First-principles data

1. TaIrZn₂ (space group I4̄m2, #119), neutral antisite tantalum on the iridium sublattice (TaIr), 32-atom supercell, referenced to the pure elements: hybrid DFT (HSE06) (remark: doubtful: it includes the strain energy of another functional's geometry) formation energy 3.81 eV
2. CaAg₂S₂(101̄1) slab (space group P3̄m1, #164), film thickness 9.5 Å: DFT (LDA) electron affinity 3.91 eV
3. KCeSiS₄ (space group P2₁, #4): EV93 largest spin moment on one atom 0.988 μB
4. FeCoAl2, (110) film, about 8 Å thick: DFT (r2SCAN) density of states within about 0.2 eV of the Fermi level 0.661 states/eV per atom, spin polarisation near the Fermi level -49.80 %, largest spin moment on one atom 2.604 μB